Compound	Space group	Method	Result
triclinic Zn3ScMo2O8	P-1, no. 2	r2SCAN+U	volume per atom 11.6 Å³/atom
tetragonal YCu4Si2	P42/mnm, no. 136	r2SCAN	formation energy -0.40 eV atom⁻¹